- amorphous form of InGaZnO₄, O atom (bonded to 2 In, 1 Ga and 1 Zn; 3.62 Å from the defect) at interstitial H (charge -1; as a hydroxyl; nearest metals Zn at 2.2 Å, Zn at 2.4 Å, In at 2.8 Å, Ga at 2.9 Å and Zn at 3.1 Å): r²SCAN (remark: not checked against measurements; a learned potential made the glass; metals trap two of the electrons, and in HSE06 such forms are almost never as stable as charge +1; includes a lasting rearrangement of the glass; without the cell's charged background, about 0.2 eV higher per unit of positive charge; with the core hole its sign may differ) O 1s binding energy shift in the initial-state approximation, relative to the O mean in the pristine film 0.36 eV, initial-state O 1s core-level shift (CLS) from the same atom's binding energy in the pristine structure -0.01 eV